Calculated properties

According to r2SCAN-L, beta2-Na2UF6 has a calculated widest gap near the Fermi level of 3.179 eV and a calculated gap between filled and empty levels of 0.688 eV. According to GGA-PBEsol, a neutral Cu-site vacancy (V(Cu)) in LiCuAl2Se4 [#121] (32-atom supercell) has a calculated widest gap near the Fermi level of 1.598 eV and a calculated gap between filled and empty levels of 0.000 eV.